First-principles data

We ran r2SCAN meta-GGA on Na3Ag2Sn4 intermetallic (C2/m, No. 12) and found that its real part of the relative permittivity at 633 nm is 17 and its imaginary part of the dielectric function at 633 nm is 23.